Simulation summary

According to Boltzmann equation in r2SCAN, with Ti's mass set to 118.7, BaTiSi3O9 [P-6c2] (temperature: 300, mass of: Ti, mass: 118.7) has a share of the lattice thermal conductivity that is tunnelling between modes at 300 K by the Boltzmann equation in r2SCAN, with one element's mass changed of 14.00 %, a share of the heat-carrying phonons' scattering that is by four-phonon collisions at 300 K by the Boltzmann equation in r2SCAN, with one element's mass changed of 8.0 %, a free path beyond which half of the heat is carried at 300 K by the Boltzmann equation in r2SCAN, with one element's mass changed of 14.4 nm, a lattice thermal conductivity along a at 300 K by the Boltzmann equation in r2SCAN, with one element's mass changed of 2.28 W/(m K), a lattice thermal conductivity along b at 300 K by the Boltzmann equation in r2SCAN, with one element's mass changed of 2.28 W/(m K) and a lattice thermal conductivity along c at 300 K by the Boltzmann equation in r2SCAN, with one element's mass changed of 3.66 W/(m K).

According to Boltzmann equation in r2SCAN, with Ag's mass set to 63.5, Ag2ZrTe3 [C2/m] (temperature: 300, mass of: Ag, mass: 63.5) has a share of the lattice thermal conductivity that is tunnelling between modes at 300 K by the Boltzmann equation in r2SCAN, with one element's mass changed of 10.22 %, a share of the heat-carrying phonons' scattering that is by four-phonon collisions at 300 K by the Boltzmann equation in r2SCAN, with one element's mass changed of 12.3 %, a free path beyond which half of the heat is carried at 300 K by the Boltzmann equation in r2SCAN, with one element's mass changed of 48.9 nm, a lattice thermal conductivity along a at 300 K by the Boltzmann equation in r2SCAN, with one element's mass changed of 1.09 W/(m K), a lattice thermal conductivity along b at 300 K by the Boltzmann equation in r2SCAN, with one element's mass changed of 1.55 W/(m K) and a lattice thermal conductivity along c at 300 K by the Boltzmann equation in r2SCAN, with one element's mass changed of 0.92 W/(m K).